{"formula": "a-In-Zn-O (cation ratio In:Zn = 2:1)", "case": "O atom (bonded to 3 In; 3.97 Å from the defect) at an O vacancy (charge +2; the missing O was bonded to 2 In and 1 Zn; nearest metals In at 2.4 Å, Zn at 2.6 Å, In at 2.8 Å, In at 3.0 Å and In at 3.1 Å)", "xc": "LAK on r2SCAN geometries", "remark": "such values missed their lab check; a learned potential made the glass", "C_Q (e²qQ/h) of ¹⁷O [MHz]": 4.09}